Computed values

extra rhodium atom in CH2-bridged organosilicate glass (SiCOH) with a CH2 bridge fraction of 0.25, charge state -1, ground-state site in each structural model, averaged over models; r²SCAN (remark: this method missed its lab check; the glass is a bond-switching model); d_min(Rh–X), X = any neighbouring atom 1.51 angstrom